1. Sr2GaPO6 in Fm-3m: EV93 direction-averaged optical dielectric constant 4.160, n_avg (long-wavelength limit, mean over directions) 2.040, extraordinary minus ordinary refractive index 0.000
2. silver indium gallium sulfide Ag3InGa2S6 in #12: DFT (PBEsol) (remark: doubtful: it relaxed to a cell whose proportions differ from the given one's by over 8%) direction-averaged optical dielectric constant 8.199, n_avg (long-wavelength limit, mean over directions) 2.863
3. Ga2Al2PSb2As in C2: DFT (PBEsol) (remark: doubtful) direction-averaged optical dielectric constant 12.91, n_avg (long-wavelength limit, mean over directions) 3.593
4. KAgCdSeS in #2: r²SCAN+D4 direction-averaged optical dielectric constant 4.689, n_avg (long-wavelength limit, mean over directions) 2.166
5. Lu2BiSbO6 in #146: AK13 direction-averaged optical dielectric constant 3.716, n_avg (long-wavelength limit, mean over directions) 1.928, extraordinary minus ordinary refractive index -0.064
6. sodium calcium indium bromide NaCa2InBr6 in #146: DFT (PBEsol) direction-averaged optical dielectric constant 3.571, n_avg (long-wavelength limit, mean over directions) 1.890, extraordinary minus ordinary refractive index -0.032
7. Li4HF3 in Pm-3m, +2.25% shear strain between [110] and [001]: PBEsol+D3(BJ) direction-averaged optical dielectric constant 2.368, n_avg (long-wavelength limit, mean over directions) 1.539
8. CsRbHfCl6 in F-43m: DFT (PBEsol) direction-averaged optical dielectric constant 2.989, n_avg (long-wavelength limit, mean over directions) 1.729, extraordinary minus ordinary refractive index 0.000
9. cadmium mercury zinc sulfide Cd2HgZnS4 in #115: DFT (PBEsol) (remark: doubtful) direction-averaged optical dielectric constant 7.929, n_avg (long-wavelength limit, mean over directions) 2.816
10. potassium lead thallium bromide KPbTlBr6 in #149: DFT (PBEsol) direction-averaged optical dielectric constant 3.867, n_avg (long-wavelength limit, mean over directions) 1.966
11. CsVOBrCl3 in #1: r2SCAN meta-GGA (remark: doubtful) direction-averaged optical dielectric constant 3.268, n_avg (long-wavelength limit, mean over directions) 1.808
12. Al6P3As2Sb in #25: DFT (PBEsol) (remark: doubtful) direction-averaged optical dielectric constant 9.403, average lattice thermal conductivity at 300 K 26.02 W/mK, orientation-averaged phonon thermal conductivity at 300 K for isotopically pure material 26.19 W/mK, n_avg (long-wavelength limit, mean over directions) 3.067
13. Ti2SiGeO8 in #119, fixed Sn2SiGeO8 cell: DFT (PBEsol) direction-averaged optical dielectric constant 6.387, n_avg (long-wavelength limit, mean over directions) 2.527, extraordinary minus ordinary refractive index 0.042
14. InAlPAs in #156, under +4.5% shear between [1-100] and [0001]: r²SCAN+D4 direction-averaged optical dielectric constant 8.933, n_avg (long-wavelength limit, mean over directions) 2.989
15. ZnAlSbTe in R3m, +2% uniaxial strain along [1-100], other dimensions held: DFT (PBEsol) (remark: doubtful) direction-averaged optical dielectric constant 10.65, n_avg (long-wavelength limit, mean over directions) 3.263
16. scheelite-type LuVO4 in I41/a: r²SCAN+D3(BJ)-ATM direction-averaged optical dielectric constant 4.843, n_avg (long-wavelength limit, mean over directions) 2.201, extraordinary minus ordinary refractive index -0.115